Calculations on a Ga atom (bonded to 4 O at 1.85 to 1.91 Å) in low-density amorphous InGaZnO4 (5.53 g/cm³) (melt-quench model no. 1, without defects) with r2SCAN with semicore states (remark: such values missed their lab check; a learned potential made the glass) yield a quadrupole coupling C_Q of ⁷¹Ga of 15.0 MHz.